DFT results

According to PBEsol, Zn₄Au₃Rh₂(101̄0) surface in P3̄m1, #164 (3.7-Å-thick slab) (remark: doubtful) has a density of states within about 0.2 eV of the Fermi level of 0.375 states/eV per atom.
At the rVV10 level, a W substitutional on Co (W_Co) in CoTi in Pm3̄m, #221 (1 out of 16) (remark: doubtful) shows a net spin moment of the cell of 10.96 μB.
At the LDA (VWN) level, PtMo(101) surface in P4/mmm, #123 (4.5-Å-thick slab) shows a theoretical band gap of 0.00 eV.
At the r2SCAN level, Sr₆SiGeN₆ in R3, #146 shows a hole mass (harmonic mean over directions) of 0.834 m_e and an energy of mixing from Sr3GeN3 and Sr3SiN3 in the R-3 structure of -7.013 meV/atom.
At the MACE-MPA-0 (machine-learned potential) level, NbPd2 in I4/mmm shows a formation energy of -0.40 eV per atom.
At the HSE06 level, FePtCu in Imm2 shows a density of states within about 0.2 eV of the Fermi level of 0.336 states/eV per atom, a spin polarisation near the Fermi level of -37.28 % and a largest spin moment on one atom of 3.492 μB.
At the HSE06 level, Pd₂Pt₂Co(110) surface in I4/mmm, #139 (5.7-Å-thick slab) shows a theoretical band gap of 0.00 eV.
According to r2SCAN, Ga₂Ta₃Zr(110) surface in Fmm2, #42 (8.9-Å-thick slab) has a density of states within about 0.2 eV of the Fermi level of 0.745 states/eV per atom.
According to optB88-vdW, ZnAgSr₂(010) surface in Amm2, #38 (6.8-Å-thick slab) has a theoretical band gap of 0.00 eV.
At the PBEsol level, the (010) surface of Sc2CuGe2 in C2/m (4.0 Å film) shows a surface energy of 1.67 J/m².
According to LDA, the (010) surface of Cd2STe in Pmc21 (7.5 Å film) has an ionization energy of 5.40 eV.
According to r2SCAN, a neutral C-on-S antisite in Nb4SnC2S in P-6m2 (32-atom cell) has a density of states within about 0.4 eV of the Fermi level of 0.430 states/eV per atom.
According to r2SCAN, Ir₃VY₂ in R3̄m, #166 has a formation energy of -0.91 eV per atom.
At the HSE06 level, a neutral Cu vacancy (V_Cu) (site 5 of 5) in InCu₁₀La in Pmmm, #47 (24 atoms per supercell, pure elements as reference) (remark: doubtful: it includes the strain energy of another functional's geometry) shows a formation energy of 0.89 eV.
At the BEEF-vdW level, Au₂Ca₃Sr₄(010) surface in C2/m, #12 (6.2-Å-thick slab) shows a work function of 2.86 eV.
According to r2SCAN, the (001) surface plane of Fe (iron) in Fm3̄m, #225 (6.8-Å-thick slab) (remark: doubtful: it includes the strain energy of another functional's geometry) has a surface energy of 0.97 J/m². Measurements on Fe (α (bcc), Im-3m) find a mean surface energy of 2.2 J/m².
According to HISS+SOC, a film, in (110) orientation, of Zr₄NS (t_film ≈ 8 Å, surface ∥ parent {100}_tet) has a work function of 3.06 eV.
According to HSE06, Ni₃Zr₂HfMg₃ in Amm2, #38 has a density of states within about 0.4 eV of the Fermi level of 0.648 states/eV per atom and an energy of mixing from MgZrNi and MgHfNi in the P-62m structure of -0.206 meV/atom.
At the HSE06 level, ZnCuPt₂ in R3̄m, #166 (remark: doubtful: it includes the strain energy of another functional's geometry) shows a formation energy of -0.37 eV per atom.
According to HSE06, Pb₅S₃Te₂(010) surface in R3̄m, #166 (6.5-Å-thick slab) has an ionization energy of 4.47 eV.
According to HSE06, neutral Co on the Ag site (Co_Ag) (site 2 of 2) in Cu₃Ag₂Co₃ in Cm, #8 (24 atoms per supercell, pure elements as reference) (remark: doubtful: it includes the strain energy of another functional's geometry) has a formation energy of -1.05 eV.
At the r2SCAN+D3(BJ) level, a two-dimensional (2D) nanosheet of Ga₂TeSe in P3m1, #156 (1-layer slab) (remark: doubtful) shows an electron affinity of 3.61 eV.
At the HSE06 level, a neutral C vacancy (V_C) (site 1 of 3) in Al₂Nb₂Ti₃C₃ in R3m, #160 (supercell of 40 atoms) shows a density of states within about 0.4 eV of the Fermi level of 0.304 states/eV per atom.
According to PBEsol, a Ge substitutional on Ga (Ge_Ga) in Ga₂Ag₂SSe₃ in C2, #5 (1 out of 8) has a substitution energy of 1.52 eV.